First-principles data

[ωB97M-V/C-PCM//B3LYP-D4] the aqueous cleavage of the Ge-Ge bond of Ge(GeH3)F2-GeH3 (a cluster model of germanium) by F⁻, 3 further explicit waters, etchant at 1 mol/L, associative path (remark: this method missed its lab check; no saddle was found, so a constrained structure stands in for it): ΔG of TS1 for Ge-F bond formation at 25 °C with respect to the separate reactants = 36.7 kJ/mol